LuCu2O4 (lutetium copper oxide) (I41/a), (101) surface, O termination above O and 3 Cu, from the bulk band edges | HSE06 hybrid DFT | conduction band minimum below the vacuum level: 6.56 eV